Relaxed structures from a DFT study of Nb on Zn's site in MgZnSe2 (P-4m2)

They can include metastable forms and reference structures, such as a clean host or a free molecule. Learned potentials proposed many of the starting structures, and made any amorphous part.

A periodic cell (Mg12NbSe24Zn11, charge +3), relaxed in r2SCAN+rVV10:
48
Lattice="-4.0806 -8.1612 -5.8158 4.0806 -8.1612 5.8158 -8.1612 4.0806 5.8158" pbc="T T T"
Nb -2.052 -6.123 -2.897
Zn -6.32 -6.116 -2.756
Se -2.042 -8.172 -1.594
Se -2.056 -4.081 -1.577
Se -2.05 -12.266 -1.512
Se -6.115 -8.185 -1.536
Se -6.101 -4.043 -1.523
Mg -8.176 -4.144 -0.068
Mg -4.166 -8.149 0.066
Mg -4.169 -4.112 0.098
Se -4.065 -10.202 1.507
Se -0.028 -10.221 1.533
Se -8.135 -6.105 1.516
Se -4.07 -2.035 1.521
Se -0.032 -2.038 1.522
Se 0.013 -14.286 1.575
Se -4.053 -6.136 1.558
Se -0.015 -6.131 1.562
Se -8.187 -2.023 1.596
Zn -10.196 -6.337 2.746
Zn -6.128 -10.197 2.834
Zn -2.077 -10.159 2.909
Zn -6.1 -6.141 2.905
Zn -2.059 -2.082 2.93
Zn -2.034 -6.126 2.96
Zn -5.918 -2.035 3.083
Se -6.1 -12.21 4.248
Se -6.119 -8.187 4.251
Se -2.034 -8.172 4.316
Se 2.038 -8.132 4.316
Se -6.142 -4.11 4.292
Se -2.056 -4.087 4.303
Se -6.132 0.041 4.29
Mg -8.134 -8.074 5.727
Mg -4.103 -8.063 5.737
Mg -8.117 3.985 5.725
Mg -0.008 -8.156 5.829
Mg -4.085 -4.074 5.818
Mg -0.023 -4.062 5.807
Mg -4.078 -0.002 5.815
Mg -8.088 -4.066 5.89
Mg -8.085 -0.035 5.887
Se -4.064 -6.124 7.349
Se 0.005 -6.107 7.32
Se -4.096 -2.035 7.321
Zn -6.118 -5.905 8.58
Zn -2.012 -6.092 8.707
Zn -6.1 -2.039 8.707

A periodic cell (Mg12NbSe24Zn11, charge +1, atomic moments summing to 1.5 μB), relaxed in r2SCAN+rVV10 with forces of up to 0.20 eV/Å left:
48
Lattice="-4.0806 -8.1612 -5.8158 4.0806 -8.1612 5.8158 -8.1612 4.0806 5.8158" pbc="T T T"
Zn -6.213 -6.126 -2.869
Nb -2.042 -6.119 -2.901
Se -2.056 -12.259 -1.529
Se -2.044 -8.257 -1.483
Se -6.124 -8.167 -1.525
Se -6.11 -4.075 -1.533
Se -2.045 -3.982 -1.481
Mg -8.158 -8.166 0.006
Mg -4.131 -8.174 0.045
Mg -8.152 -4.118 -0.038
Mg -4.127 -4.072 0.049
Se -0.09 -14.281 1.479
Se -4.082 -10.215 1.533
Se -0.014 -10.215 1.528
Se -8.147 -6.12 1.524
Se -4.075 -6.123 1.531
Se -0.004 -6.122 1.524
Se -8.073 -2.032 1.483
Se -4.06 -2.024 1.531
Se -0.004 -2.025 1.532
Zn -6.125 -10.204 2.897
Zn -2.054 -10.192 2.907
Zn -10.192 -6.207 2.855
Zn -6.112 -6.127 2.911
Zn -2.036 -6.121 2.909
Zn -2.034 -2.052 2.921
Zn -6.035 -2.038 2.958
Se -6.119 -12.235 4.287
Se -6.116 -8.167 4.283
Se -2.028 -8.161 4.279
Se 2.023 -8.141 4.288
Se -6.115 -4.088 4.292
Se -2.042 -4.086 4.285
Se -6.119 0.009 4.297
Mg -0.009 -8.154 5.819
Mg -8.167 -8.121 5.766
Mg -4.066 -8.108 5.774
Mg -4.07 -4.074 5.817
Mg -0.013 -4.077 5.813
Mg -8.117 -4.089 5.852
Mg -8.12 0.009 5.857
Se -4.079 -6.114 7.345
Se -0.024 -6.116 7.336
Se -4.082 -2.04 7.342
Zn -2.044 -6.116 8.73
Zn -6.127 -6.032 8.673
Zn -6.117 -2.038 8.71
Mg -4.089 -4.12 11.584

A periodic cell (Mg12NbSe24Zn11, charge -1, atomic moments summing to 2.5 μB), relaxed in r2SCAN+rVV10 with forces of up to 0.17 eV/Å left:
48
Lattice="-4.0806 -8.1612 -5.8158 4.0806 -8.1612 5.8158 -8.1612 4.0806 5.8158" pbc="T T T"
Zn -1.992 -10.157 -2.81
Zn -6.335 -6.2 -2.822
Se -2.042 -8.057 -1.581
Se -1.932 -12.21 -1.471
Se -6.13 -8.222 -1.467
Se -6.116 -4.11 -1.537
Se -1.952 -3.975 -1.498
Mg -4.028 -4.095 -0.055
Mg -0.071 -0.121 -0.059
Mg -4.006 -12.269 0.002
Mg -4.022 -8.176 -0.021
Mg -8.13 -4.055 0.023
Mg -8.152 -8.158 0.063
Se -0.498 -14.41 1.339
Se -4.084 -10.222 1.519
Se -0.058 -10.168 1.514
Se -8.146 -6.096 1.535
Se -4.036 -6.117 1.495
Se -7.894 -2.057 1.53
Se -3.968 -2.066 1.508
Se 0.018 -6.137 1.551
Se 0.074 -2.067 1.564
Nb -10.393 -1.79 2.441
Zn -6.125 -10.197 2.893
Zn -2.064 -10.19 2.929
Zn 1.979 -10.178 2.882
Zn -2.026 -6.157 2.927
Zn -6.079 -6.081 2.859
Zn -1.967 -2.071 2.913
Zn -5.947 -2.036 2.947
Zn 2.045 -6.072 2.965
Se -6.106 -8.132 4.204
Se -6.126 -12.212 4.329
Se -2.121 -8.169 4.338
Se 1.966 -8.151 4.262
Se -6.075 -4.09 4.313
Se -1.988 -4.106 4.304
Se -6.079 0.014 4.323
Mg -0.047 -8.174 5.823
Mg -8.187 -4.063 5.771
Mg -4.036 -4.089 5.824
Mg -7.975 -8.222 5.945
Mg -4.216 -8.2 5.912
Mg -8.117 -0.017 5.853
Se -4.12 -6.098 7.357
Se -0.141 -6.135 7.354
Se -4.095 -2.058 7.358
Zn -2.125 -6.099 8.766

A periodic cell (Mg12NbSe24Zn11, charge -3, atomic moments summing to 2.4 μB), relaxed in r2SCAN+rVV10 with forces of up to 0.18 eV/Å left:
48
Lattice="-4.0806 -8.1612 -5.8158 4.0806 -8.1612 5.8158 -8.1612 4.0806 5.8158" pbc="T T T"
Zn -6.385 -6.046 -2.784
Se -1.98 -8.074 -1.61
Se -1.911 -12.23 -1.471
Se -6.125 -8.144 -1.456
Se -2.069 -4.153 -1.384
Se -6.313 -4.011 -1.418
Mg -3.984 -8.087 -0.064
Mg -0.065 -16.233 -0.002
Mg -3.982 -12.245 -0.004
Mg -0.009 -8.122 -0.004
Mg -0.037 -4.051 0.037
Mg -4.147 -3.998 -0.031
Mg -8.141 -8.091 0.079
Mg -8.449 -3.859 0.176
Se -0.477 -14.295 1.524
Se -4.092 -10.163 1.456
Se -0.145 -10.125 1.523
Se -4.049 -6.056 1.502
Se -8.14 -6.022 1.517
Se -7.592 -1.96 1.539
Se -3.888 -1.98 1.541
Se 0.124 -1.992 1.534
Se 0.041 -6.093 1.571
Nb -10.159 -1.906 2.273
Zn -6.151 -10.189 2.796
Zn -6.085 -6.056 2.851
Zn -2.016 -6.144 2.919
Zn -1.879 -1.992 2.906
Zn -2.107 -10.152 2.959
Zn -10.122 -6.099 3.003
Zn 2.045 -6.174 3.068
Zn -5.789 -1.971 3.069
Se -6.138 -8.133 4.103
Se -6.196 -12.192 4.218
Se 2.017 -8.236 4.256
Se -6.05 -4.075 4.338
Se -1.963 -4.052 4.282
Se -2.168 -8.116 4.359
Se -6.091 0.088 4.388
Mg 0.015 -8.129 5.745
Mg -4.003 -4.073 5.829
Mg -7.931 -8.219 5.969
Mg -4.351 -8.201 5.962
Se -0.142 -6.116 7.329
Se -4.102 -6.045 7.335
Se -4.144 -2.015 7.311
Zn -6.188 -7.383 7.899
Zn -2.144 -6.096 8.709

A periodic cell (Mg12NbSe24Zn11, charge -2, atomic moments summing to 0.8 μB), relaxed in r2SCAN+rVV10 with forces of up to 0.18 eV/Å left:
48
Lattice="-4.0806 -8.1612 -5.8158 4.0806 -8.1612 5.8158 -8.1612 4.0806 5.8158" pbc="T T T"
Zn -6.218 -6.15 -2.856
Zn -1.996 -10.128 -2.798
Se -2.038 -7.964 -1.613
Se -1.914 -12.19 -1.47
Se -6.116 -8.174 -1.452
Se -6.09 -4.06 -1.537
Se -2.006 -3.92 -1.321
Mg -3.985 -12.244 -0.003
Mg -4.009 -8.123 -0.004
Mg -0.036 -8.076 -0.019
Mg -8.145 -4.053 -0.049
Mg -4.074 -4.015 0.048
Mg -8.16 -8.137 0.059
Mg 0.029 -4.065 0.107
Se -0.272 -14.339 1.394
Se -4.082 -10.192 1.5
Se -0.145 -10.081 1.477
Se -8.176 -6.053 1.502
Se -4.047 -6.078 1.524
Se -7.893 -2.054 1.46
Se 0.02 -6.099 1.601
Se -4.014 -1.968 1.566
Se 0.074 -1.99 1.565
Nb -10.228 -1.704 2.583
Zn -6.156 -10.206 2.816
Zn -6.113 -6.069 2.837
Zn -2.066 -10.107 2.946
Zn -1.965 -2.022 2.913
Zn -2.031 -6.145 2.96
Zn -5.992 -2.028 2.998
Zn 2.034 -6.137 3.077
Se -6.136 -8.136 4.09
Se 1.941 -8.24 4.198
Se -6.15 -12.178 4.317
Se -6.091 -4.098 4.327
Se -1.982 -4.057 4.301
Se -6.109 0.043 4.345
Se -2.182 -8.129 4.396
Mg 3.919 -8.225 5.696
Mg -0.003 -8.119 5.763
Mg -4.034 -4.071 5.826
Mg -7.914 -8.152 5.932
Mg -4.371 -8.156 5.937
Se -4.148 -2.032 7.338
Se -0.059 -6.109 7.366
Se -4.032 -6.043 7.352
Zn -6.181 -7.278 7.889
Zn -2.074 -6.074 8.757

A periodic cell (Mg12NbSe24Zn11, charge -2, atomic moments summing to 2.8 μB), relaxed in r2SCAN+rVV10 with forces of up to 0.15 eV/Å left:
48
Lattice="-4.0806 -8.1612 -5.8158 4.0806 -8.1612 5.8158 -8.1612 4.0806 5.8158" pbc="T T T"
Zn -6.441 -6.096 -2.753
Se -2.006 -8.107 -1.612
Se -2.085 -4.11 -1.608
Se -1.91 -12.248 -1.467
Se -6.143 -8.195 -1.464
Se -6.308 -4.053 -1.416
Mg -4.004 -8.146 -0.067
Mg -4.112 -4.067 -0.089
Mg -3.984 -12.278 0.005
Mg -0.087 -4.094 -0.043
Mg -8.161 -8.14 0.068
Mg -12.098 -3.979 0.143
Mg -8.439 -3.936 0.167
Se -0.556 -14.262 1.523
Se -4.08 -10.199 1.478
Se -8.138 -6.086 1.524
Se -4.023 -6.096 1.471
Se 0.029 -6.126 1.531
Se -3.886 -2.064 1.517
Se 0.095 -2.072 1.518
Se -7.614 -2.008 1.522
Se -0.061 -10.167 1.551
Nb -10.204 -2.023 2.175
Zn -6.136 -10.203 2.845
Zn -6.068 -6.078 2.828
Zn -2.012 -6.151 2.912
Zn -1.894 -2.04 2.916
Zn -2.094 -10.213 2.959
Zn 1.967 -10.173 2.975
Zn -10.142 -6.129 2.977
Zn 2.049 -6.124 2.982
Zn -5.801 -2.034 3.042
Se -6.178 -12.257 4.181
Se -6.116 -8.133 4.156
Se -2.123 -8.15 4.329
Se -6.047 -4.118 4.332
Se -1.967 -4.096 4.302
Se 2.084 -8.152 4.362
Se -6.105 0.026 4.363
Mg -0.022 -8.188 5.803
Mg -8.18 -4.083 5.776
Mg -4.01 -4.124 5.835
Mg -4.273 -8.264 5.92
Mg -7.942 -8.236 5.971
Se -0.181 -6.156 7.326
Se -4.193 -6.14 7.333
Se -4.117 -2.063 7.322
Zn -2.184 -6.166 8.694

A periodic cell (Mg12NbSe24Zn11, atomic moments summing to 2.1 μB), relaxed in r2SCAN+rVV10 with forces of up to 0.22 eV/Å left:
48
Lattice="-4.0806 -8.1612 -5.8158 4.0806 -8.1612 5.8158 -8.1612 4.0806 5.8158" pbc="T T T"
Zn -6.29 -6.13 -2.878
Se -2.058 -12.268 -1.532
Se -2.053 -8.285 -1.467
Se -6.141 -8.176 -1.528
Se -6.131 -4.076 -1.538
Se -2.016 -3.956 -1.478
Mg -0.025 -12.232 -0.022
Mg -8.15 -8.157 0.023
Mg -4.116 -8.17 0.009
Mg -8.133 -4.07 0.016
Mg -4.09 -4.09 -0.016
Se -0.256 -14.292 1.471
Se -4.101 -10.209 1.536
Se -0.018 -10.205 1.511
Se -8.135 -6.115 1.537
Se -4.077 -6.123 1.522
Se 0.005 -6.126 1.513
Se -7.947 -2.018 1.526
Se -3.997 -2.045 1.5
Se 0.033 -2.044 1.522
Nb -10.241 -2.042 2.835
Zn -6.123 -10.202 2.93
Zn -2.053 -10.198 2.895
Zn 2.015 -10.143 2.88
Zn -10.184 -6.181 2.896
Zn -6.102 -6.119 2.925
Zn -2.029 -6.12 2.892
Zn -1.997 -2.051 2.902
Zn -5.959 -2.025 2.942
Se -6.121 -12.227 4.331
Se -6.109 -8.163 4.317
Se -2.029 -8.158 4.267
Se 2.014 -8.142 4.277
Se -6.092 -4.077 4.297
Se -2.032 -4.087 4.278
Se -6.091 0.015 4.305
Mg -0.012 -8.161 5.816
Mg 4.042 -8.187 5.795
Mg -4.038 -8.142 5.811
Mg -8.142 -4.08 5.803
Mg -4.059 -4.071 5.817
Mg -0.01 -4.076 5.816
Mg -8.127 -0.004 5.818
Se -4.099 -6.104 7.341
Se -0.105 -6.117 7.328
Se -4.072 -2.04 7.353
Zn -6.121 -2.042 8.712
Zn -2.09 -6.104 8.752

A periodic cell (Mg12NbSe24Zn11, charge +2, atomic moments summing to 0.8 μB), relaxed in r2SCAN+rVV10 with forces of up to 0.11 eV/Å left:
48
Lattice="-4.0806 -8.1612 -5.8158 4.0806 -8.1612 5.8158 -8.1612 4.0806 5.8158" pbc="T T T"
Nb -2.046 -6.117 -2.912
Zn -6.249 -6.117 -2.807
Se -2.045 -8.213 -1.596
Se -2.054 -4.028 -1.586
Se -2.047 -12.261 -1.53
Se -6.109 -8.179 -1.526
Se -6.101 -4.048 -1.515
Mg -8.149 -8.169 0
Mg -4.131 -8.152 0.048
Mg -8.166 -4.117 -0.046
Mg -4.128 -4.094 0.068
Se -4.067 -10.203 1.51
Se -0.028 -10.216 1.507
Se -8.125 -6.113 1.508
Se -4.051 -6.128 1.542
Se -0.012 -6.129 1.531
Se -4.057 -2.032 1.523
Se -0.018 -2.032 1.504
Se -0.043 -14.279 1.562
Se -8.117 -2.027 1.587
Zn -10.187 -6.261 2.786
Zn -6.122 -10.197 2.859
Zn -2.061 -10.174 2.905
Zn -6.096 -6.134 2.906
Zn -2.027 -6.121 2.941
Zn -2.034 -2.064 2.92
Zn -5.98 -2.04 3.021
Se -6.103 -12.216 4.267
Se -6.107 -8.179 4.267
Se -2.027 -8.167 4.303
Se 2.032 -8.138 4.294
Se -6.122 -4.105 4.297
Se -2.039 -4.082 4.293
Se -6.12 0.027 4.301
Mg -8.141 -8.111 5.74
Mg -0.001 -8.151 5.828
Mg -4.082 -8.098 5.762
Mg -4.068 -4.075 5.814
Mg -0.009 -4.07 5.808
Mg -8.116 -4.072 5.85
Mg -8.116 -0.019 5.854
Se -4.058 -6.12 7.338
Se -0.001 -6.106 7.333
Se -4.084 -2.04 7.328
Zn -6.123 -5.979 8.612
Zn -2.024 -6.105 8.722
Zn -6.109 -2.04 8.7
Mg -4.057 -4.132 11.558

A periodic cell (Mg12NbSe24Zn11, charge -1, atomic moments summing to 2.5 μB), relaxed in r2SCAN+rVV10 with forces of up to 0.18 eV/Å left:
48
Lattice="-4.0806 -8.1612 -5.8158 4.0806 -8.1612 5.8158 -8.1612 4.0806 5.8158" pbc="T T T"
Zn -5.97 -6.136 -2.867
Nb -2.506 -6.132 -2.779
Se -2.026 -12.254 -1.612
Se -6.096 -8.229 -1.583
Se -6.125 -4.056 -1.564
Se -1.868 -8.326 -1.428
Se -1.889 -3.947 -1.406
Mg -4.004 -8.07 -0.134
Mg -4.03 -4.182 -0.116
Mg -4.009 -12.267 -0.004
Mg -8.139 -4.042 -0.004
Se -0.26 -14.312 1.148
Se -4.035 -10.158 1.432
Se 0.057 -10.278 1.517
Se -8.1 -6.14 1.461
Se -4.031 -6.134 1.529
Se 0.049 -6.147 1.523
Se -4.074 -2.117 1.462
Se 0.06 -2.018 1.508
Se -8.239 -2.058 1.55
Zn -6.048 -10.22 2.835
Zn -6.147 -2.06 2.816
Zn -2.035 -2.091 2.834
Zn -2.026 -10.203 2.851
Zn -1.999 -6.15 2.908
Zn -10.133 -6.13 2.866
Zn -6.078 -6.126 2.875
Se -6.057 -12.267 4.21
Se -6.046 -8.182 4.225
Se 2.039 -8.195 4.211
Se -6.063 -0.031 4.247
Se -1.984 -8.191 4.272
Se -6.053 -4.089 4.256
Se -1.964 -4.103 4.264
Mg -8.122 -8.114 5.665
Mg -4.032 -8.239 5.807
Mg 0.056 -8.193 5.817
Mg -4.012 -4.106 5.767
Mg -4.029 -0.027 5.764
Mg -8.02 -4.13 5.865
Mg -8.026 -0.005 5.858
Se -4.033 -6.148 7.283
Se 0.054 -6.147 7.333
Se -4.033 -2.065 7.301
Zn -6.056 -6.155 8.691
Zn -1.987 -6.161 8.659
Zn -6.065 -2.067 8.699
Mg -4.047 -4.185 11.47

A periodic cell (Mg12NbSe24Zn11, charge -1, atomic moments summing to 2.4 μB), relaxed in r2SCAN+rVV10 with forces of up to 0.17 eV/Å left:
48
Lattice="-4.0806 -8.1612 -5.8158 4.0806 -8.1612 5.8158 -8.1612 4.0806 5.8158" pbc="T T T"
Zn -6.213 -6.144 -2.925
Nb -2.456 -6.107 -2.679
Se -6.146 -8.214 -1.595
Se -6.193 -4.086 -1.572
Se -2.043 -12.258 -1.548
Se -1.884 -8.339 -1.383
Se -1.885 -3.884 -1.354
Mg -4.064 -4.26 -0.162
Mg -4.046 -8.032 -0.146
Mg -4.068 -12.241 -0.003
Mg -8.128 -8.172 -0.022
Mg -8.173 -4.034 0.033
Se -0.285 -14.32 1.308
Se -4.103 -10.141 1.438
Se -4.106 -2.157 1.441
Se -8.128 -6.132 1.501
Se 0.011 -10.275 1.555
Se -4.079 -6.14 1.566
Se 0.025 -6.14 1.557
Se -8.249 -2.043 1.578
Se 0.049 -2.016 1.554
Zn -6.147 -2.056 2.823
Zn -2.078 -2.091 2.825
Zn -6.094 -10.205 2.871
Zn -2.097 -10.216 2.857
Zn -2.033 -6.152 2.919
Zn -10.151 -6.139 2.918
Zn -6.112 -6.122 2.925
Se -6.105 -12.251 4.256
Se -6.094 -8.181 4.28
Se -2.044 -8.201 4.277
Se 2.015 -8.166 4.266
Se -6.08 -4.074 4.286
Se -2.012 -4.095 4.266
Se -6.077 -0.026 4.265
Mg -8.152 -8.157 5.753
Mg -4.067 -8.222 5.84
Mg -0.01 -8.226 5.813
Mg -4.041 -4.082 5.793
Mg -8.038 -4.126 5.902
Mg -8.025 0.002 5.895
Se -4.099 -6.126 7.305
Se -0.089 -6.15 7.297
Se -4.073 -2.047 7.331
Zn -6.11 -6.112 8.726
Zn -2.084 -6.144 8.707
Zn -6.097 -2.049 8.74
Mg -4.083 -4.151 11.55

A periodic cell (Mg12NbSe24Zn11, charge -1, atomic moments summing to 2.4 μB), relaxed in r2SCAN+rVV10 with forces of up to 0.16 eV/Å left:
48
Lattice="-4.0806 -8.1612 -5.8158 4.0806 -8.1612 5.8158 -8.1612 4.0806 5.8158" pbc="T T T"
Zn -6.208 -6.167 -2.933
Zn -2.036 -10.201 -2.848
Se -6.113 -4.111 -1.564
Se -2.013 -12.251 -1.506
Se -6.145 -8.182 -1.51
Se -2.085 -8.268 -1.381
Se -1.993 -3.934 -1.43
Mg -4.067 -12.245 -0.005
Mg -4.131 -8.174 0.042
Mg -8.167 -8.139 0.018
Mg -0.004 -8.143 -0.002
Mg -8.135 -4.062 -0.024
Mg -4.073 -4.093 -0.031
Mg -0.052 -0.046 -0.026
Se -0.208 -14.333 1.428
Se -7.93 -2.008 1.424
Se -0.006 -10.203 1.521
Se -8.171 -6.09 1.533
Se -4.09 -6.109 1.534
Se 0.016 -6.117 1.543
Se 0.049 -2.051 1.542
Se -3.999 -2.048 1.509
Se -4.105 -10.23 1.552
Nb -10.178 -2.014 2.835
Zn -6.134 -10.209 2.92
Zn -2.038 -10.206 2.902
Zn 2.018 -10.185 2.909
Zn -6.13 -6.091 2.908
Zn -2.031 -6.122 2.896
Zn 2.046 -6.107 2.93
Zn -6.017 -2.029 2.895
Zn -1.992 -2.047 2.898
Se -6.139 -12.24 4.308
Se -2.05 -8.152 4.27
Se -6.131 -8.146 4.263
Se 2.002 -8.143 4.271
Se -6.114 -4.066 4.299
Se -2.03 -4.086 4.289
Se -6.1 0.008 4.288
Mg -0.021 -8.169 5.813
Mg -4.102 -8.144 5.799
Mg -4.076 -4.072 5.812
Mg -8.123 -0.011 5.827
Mg -8.121 -8.186 5.851
Se -4.108 -6.106 7.33
Se -0.089 -6.125 7.327
Se -4.086 -2.033 7.342
Zn -2.091 -6.112 8.728

A periodic cell (Mg12NbSe24Zn11, atomic moments summing to 2.1 μB), relaxed in r2SCAN+rVV10 with forces of up to 0.21 eV/Å left:
48
Lattice="-4.0806 -8.1612 -5.8158 4.0806 -8.1612 5.8158 -8.1612 4.0806 5.8158" pbc="T T T"
Nb -2.301 -6.118 -3.065
Zn -6.269 -6.122 -2.864
Se -2.068 -12.226 -1.57
Se -6.096 -8.165 -1.519
Se -1.976 -8.201 -1.466
Se -6.11 -4.079 -1.513
Se -1.984 -4.032 -1.463
Mg -4.069 -12.246 0.001
Mg -8.127 -8.157 0.02
Mg -4.05 -8.171 0.01
Mg -8.139 -4.059 0.031
Mg -4.058 -4.073 0.011
Se -0.363 -14.272 1.284
Se -4.076 -10.212 1.528
Se -0.003 -10.221 1.534
Se -8.133 -6.115 1.534
Se -4.057 -6.123 1.522
Se 0.009 -6.123 1.54
Se -4.036 -2.037 1.53
Se 0.026 -2.014 1.53
Se -8.072 -2.031 1.569
Zn -6.113 -10.205 2.911
Zn -2.045 -10.204 2.911
Zn 2.026 -10.203 2.917
Zn -10.181 -6.103 2.905
Zn -6.09 -6.116 2.907
Zn -2.028 -6.132 2.916
Zn -6.041 -2.036 2.944
Zn -2.009 -2.048 2.909
Se -6.097 -12.235 4.305
Se -6.09 -8.162 4.29
Se -2.038 -8.171 4.295
Se 2 -8.166 4.259
Se -6.078 -4.09 4.306
Se -2.021 -4.086 4.289
Se -6.086 0.008 4.321
Mg -8.181 -8.084 5.72
Mg -4.059 -8.169 5.842
Mg -0.003 -8.164 5.824
Mg -4.046 -4.083 5.83
Mg -8.097 -4.083 5.852
Mg -8.108 0.003 5.858
Se -0.088 -6.122 7.34
Se -4.1 -6.119 7.353
Se -4.069 -2.041 7.353
Zn -6.115 -2.039 8.724
Zn -2.086 -6.124 8.75
Mg -4.109 -4.144 11.545

A periodic cell (Mg24NbSe48Zn23, charge +3), relaxed in r2SCAN+rVV10:
96
Lattice="0 8.1612 11.6317 8.1612 -12.2419 0 8.1612 12.2419 0" pbc="T T T"
Mg 8.168 4.099 0.004
Mg 12.235 4.101 0.003
Se 8.139 -6.125 1.525
Se 4.109 -2.032 1.528
Se 8.173 -2.048 1.522
Se 12.235 -2.047 1.519
Se 8.177 2.038 1.504
Se 12.231 2.04 1.504
Se 4.111 6.119 1.524
Se 8.176 6.129 1.528
Se 12.233 6.13 1.528
Se 8.138 10.211 1.526
Se 8.193 -10.197 1.556
Se 4.05 2.047 1.567
Zn 10.206 -5.875 2.744
Zn 10.203 9.958 2.746
Zn 6.084 -6.084 2.901
Zn 6.166 -2.075 2.901
Zn 10.204 -2.015 2.897
Nb 2.038 2.045 2.919
Zn 10.205 2.041 2.927
Zn 10.204 6.099 2.912
Zn 6.164 6.159 2.902
Zn 6.08 10.168 2.898
Zn 6.37 2.045 3.082
Zn 14.048 2.047 3.069
Se 6.12 -4.08 4.295
Se 10.204 -4.057 4.307
Se 2.039 0.021 4.254
Se 6.117 -0.025 4.29
Se 10.202 0.003 4.285
Se 14.287 -0.023 4.286
Se 2.041 4.065 4.261
Se 6.123 4.111 4.294
Se 10.203 4.074 4.292
Se 14.286 4.111 4.293
Se 10.204 8.142 4.313
Se 6.127 8.164 4.293
Mg 8.15 -4.077 5.815
Mg 8.179 -0.004 5.825
Mg 12.226 -0.004 5.822
Mg 8.181 4.096 5.838
Mg 12.225 4.094 5.835
Mg 4.097 8.166 5.815
Mg 8.151 8.155 5.827
Mg 12.254 8.154 5.828
Mg 4.182 0.009 5.917
Mg 4.187 4.073 5.917
Mg 16.217 4.072 5.919
Mg 8.056 12.247 5.916
Se 8.171 -6.106 7.346
Se 8.158 -2.043 7.332
Se 8.154 2.04 7.334
Se 12.252 2.039 7.333
Se 4.076 6.136 7.344
Se 4.092 10.2 7.331
Se 8.179 10.19 7.347
Se 12.226 10.193 7.346
Se 4.072 2.042 7.388
Se 8.166 6.128 7.354
Se 12.243 6.125 7.353
Se 8.171 14.28 7.386
Zn 6.126 -2.037 8.701
Zn 10.206 -2.036 8.67
Zn 6.151 2.046 8.748
Zn 10.203 2.069 8.689
Zn 2.043 6.101 8.72
Zn 6.133 6.117 8.719
Zn 10.204 6.118 8.736
Zn 14.275 6.118 8.719
Zn 6.119 10.2 8.706
Zn 6.092 14.287 8.748
Zn 10.203 10.199 8.752
Zn 10.202 14.288 8.786
Se 6.109 -0.016 10.106
Se 10.204 -0.006 10.06
Se 2.041 4.097 10.125
Se 6.122 4.086 10.103
Se 10.202 4.071 10.102
Se 14.285 4.086 10.102
Se 2.045 8.178 10.07
Se 6.134 8.172 10.1
Se 10.204 8.159 10.107
Se 14.273 8.177 10.096
Se 6.134 12.225 10.107
Se 10.203 12.237 10.119
Mg 8.174 0.105 11.529
Mg 4.078 8.064 11.536
Mg 4.07 12.347 11.531
Mg 8.168 20.304 11.53
Mg 4.092 4.071 11.623
Mg 8.161 4.093 11.611
Mg 12.244 4.094 11.608
Mg 8.171 8.142 11.624
Mg 12.236 8.145 11.624
Mg 8.151 16.312 11.623

A periodic cell (Mg24NbSe48Zn23, charge +1, atomic moments summing to 1.5 μB), relaxed in r2SCAN+rVV10:
96
Lattice="0 8.1612 11.6317 8.1612 -12.2419 0 8.1612 12.2419 0" pbc="T T T"
Se 8.081 -10.2 1.48
Se 8.159 -6.121 1.523
Se 4.087 -2.041 1.525
Se 8.163 -2.043 1.524
Se 12.244 -2.042 1.524
Se 4.153 2.044 1.487
Se 8.179 2.04 1.513
Se 12.224 2.04 1.512
Se 4.087 6.123 1.522
Se 8.164 6.121 1.522
Se 12.242 6.122 1.522
Se 8.159 10.201 1.525
Zn 6.114 -6.113 2.9
Zn 10.204 -6.029 2.862
Zn 6.132 -2.051 2.904
Zn 10.203 -2.027 2.897
Nb 2.033 2.042 2.915
Zn 6.212 2.042 2.946
Zn 10.202 2.039 2.921
Zn 14.188 2.041 2.946
Zn 6.131 6.13 2.899
Zn 10.203 6.106 2.898
Zn 10.205 10.106 2.866
Zn 6.113 10.192 2.903
Se 6.122 -4.083 4.285
Se 10.203 -4.059 4.294
Se 6.122 -0.005 4.285
Se 10.202 0 4.288
Se 14.283 -0.005 4.286
Se 6.122 4.087 4.285
Se 10.202 4.079 4.288
Se 14.282 4.087 4.285
Se 2.042 4.167 4.333
Se 10.202 8.137 4.295
Se 6.122 8.16 4.284
Se 10.201 12.158 4.33
Mg 8.156 -4.074 5.813
Mg 8.169 0.001 5.819
Mg 12.234 0.001 5.819
Mg 8.169 4.082 5.821
Mg 12.234 4.08 5.82
Mg 8.155 8.149 5.813
Mg 12.248 8.149 5.814
Mg 4.088 8.17 5.812
Mg 4.13 -0.014 5.861
Mg 4.132 4.1 5.863
Mg 16.271 4.098 5.862
Mg 8.111 12.225 5.862
Se 8.162 -2.039 7.338
Se 4.073 2.042 7.341
Se 8.161 2.039 7.339
Se 12.245 2.038 7.34
Se 8.163 6.118 7.341
Se 12.241 6.117 7.341
Se 4.083 10.203 7.34
Se 8.164 10.182 7.346
Se 12.238 10.185 7.343
Se 8.17 14.283 7.339
Se 8.164 -6.102 7.352
Se 4.08 6.141 7.352
Zn 6.123 -2.042 8.711
Zn 10.203 -2.038 8.706
Zn 6.125 2.045 8.717
Zn 10.202 2.047 8.715
Zn 2.042 6.118 8.73
Zn 6.129 6.118 8.719
Zn 10.202 6.116 8.721
Zn 14.275 6.117 8.72
Zn 6.119 10.197 8.717
Zn 10.202 10.195 8.729
Zn 6.119 14.288 8.718
Zn 10.202 14.283 8.735
Se 6.105 -0.002 10.09
Se 10.204 -0.004 10.097
Se 2.041 4.083 10.107
Se 6.119 4.079 10.1
Se 10.202 4.076 10.104
Se 14.287 4.08 10.101
Se 2.042 8.171 10.102
Se 6.134 8.161 10.099
Se 10.203 8.156 10.101
Se 14.269 8.164 10.094
Se 6.14 12.242 10.091
Se 10.203 12.24 10.098
Mg 8.149 0.05 11.577
Mg 4.084 4.073 11.624
Mg 8.16 4.088 11.62
Mg 12.243 4.089 11.62
Mg 4.094 8.116 11.587
Mg 16.309 8.112 11.581
Mg 8.169 8.153 11.628
Mg 12.234 8.153 11.627
Mg 8.17 12.248 11.627
Mg 12.235 12.249 11.626
Mg 4.096 12.292 11.58
Mg 8.159 16.315 11.625
